Simulation summary

1. α-MoSi2 in I4/mmm: Boltzmann transport with scattering in proportion to the density of states (r²SCAN's bands fitted to HSE06's, with spin-orbit coupling) undoped Seebeck coefficient at 600 K (scattering rate proportional to the DOS) 9 uV/K, Seebeck coefficient at 600 K and an electron concentration of 10²⁰ cm⁻³ with a scattering rate proportional to the density of states 8 uV/K, thermopower at p = 10²⁰ cm⁻³ and T = 600 K with a scattering rate proportional to the density of states 9 uV/K
2. WScB4 in P2/m, temperature: 600, bands: hse06: Boltzmann transport with scattering in proportion to the density of states (r²SCAN's bands fitted to HSE06's, with spin-orbit coupling) undoped Seebeck coefficient at 600 K (scattering rate proportional to the DOS) -57 uV/K